DFT results

r2SCAN+rVV10 with independent particles and HSE06's gap run on orthorhombic tin dibromide (SnBr2) (No. 52) finished: optical absorption coefficient α at 589 nm = 0.00 per μm
r2SCAN with independent particles and HSE06's gap run on orthorhombic Hf2N2O (No. 73) finished: optical absorption coefficient α at 589 nm = 0.00 per μm
r2SCAN+rVV10 with independent particles and HSE06's gap run on orthorhombic Br4ClCs (No. 62) finished: optical absorption coefficient α at 589 nm = 0.00 per μm
r2SCAN with independent particles and HSE06's gap run on Ba2CdSe3 (Pnma) finished: optical absorption coefficient α at 589 nm = 0.00 per μm
r2SCAN with independent particles and HSE06's gap run on trigonal Ba15Be4O12Te7 (No. 164) finished: optical absorption coefficient α at 589 nm = 0.00 per μm
r2SCAN+rVV10 with independent particles and HSE06's gap run on orthorhombic osmium oxytetrafluoride (OsOF4) (No. 19) finished: optical absorption coefficient α at 589 nm = 0.00 per μm